First-principles data

Within DFT (PBE), Sr3Al2Si4 (P-3m1) is found to have a formation enthalpy of -0.37 eV per atom.
rammelsbergite (NiAs2) (Pnnm) was studied in DFT (r2SCAN), where its formation enthalpy equals -0.28 eV per atom.
Within DFT (r2SCAN), BAsF6 (R-3) is found to have a formation enthalpy of -2.08 eV per atom.
KAuI3 (C2/m) was studied in r2SCAN+rVV10, where its formation enthalpy equals -0.72 eV per atom.
Within DFT (r2SCAN), NdTaO4 (P21) is found to have a formation enthalpy of -3.47 eV per atom.
Within DFT (PBE), Au2TlBi (P-6m2) is found to have a formation enthalpy of -0.04 eV per atom.
ScOI (R-3m) was studied in optB86b-vdW, where its formation enthalpy equals -2.61 eV per atom.
Within hybrid DFT (HSE06), FrLaO2 (I-42d) is found to have a formation enthalpy of -2.50 eV per atom.
Within DFT (r2SCAN), NiP8 (P1) is found to have a formation enthalpy of -0.03 eV per atom.
Ca3NiN (Cmcm) was studied in DFT (r2SCAN), where its formation enthalpy equals -0.37 eV per atom.
Within DFT (r2SCAN), Mg3In2N (P-3m1) is found to have a formation enthalpy of -0.43 eV per atom.
Within DFT (r2SCAN), CaGe2S2 (P-3m1) is found to have a formation enthalpy of -1.09 eV per atom.
Within DFT (r2SCAN), AuBiAs6P8 (Pnma) is found to have a formation enthalpy of -0.03 eV per atom.
Ag2Se (P4/nmm) was studied in hybrid DFT (HSE06), where its formation enthalpy equals -0.18 eV per atom. When Ag2Se (α, P212121) is measured, the formation enthalpy is -38.7 kJ/mol (298 K, from 1045-1166 K vapour pressures, torsion Knudsen).
Within rev-vdW-DF2, Tl2LuPtTe4 (R-3m) is found to have a formation enthalpy of -0.58 eV per atom.
Within rev-vdW-DF2, SnBrF3 (I4mm) is found to have a formation enthalpy of -1.99 eV per atom.
Cs2AgCeCl6 (Fm-3m) was studied in r2SCAN+rVV10, where its formation enthalpy equals -2.20 eV per atom.
Within DFT (r2SCAN), Y5Pt3 (P4/ncc) is found to have a formation enthalpy of -1.09 eV per atom.
Within DFT (r2SCAN), NaBi3O4I2 (Amm2) is found to have a formation enthalpy of -1.31 eV per atom.
Within HSE06+D3, Mg2TeI2 (R-3m) is found to have a formation enthalpy of -1.13 eV per atom.
Within DFT (r2SCAN), D022 Pd3In is found to have a formation enthalpy of -0.50 eV per atom.
Within DFT (r2SCAN), BaAg2CuTe3 (C2/m) is found to have a formation enthalpy of -0.62 eV per atom.
LiCaCd (Imma) was studied in DFT (r2SCAN), where its formation enthalpy equals -0.25 eV per atom.
Li6BeO4 (P42/nmc) was studied in DFT (r2SCAN), where its formation enthalpy equals -2.14 eV per atom.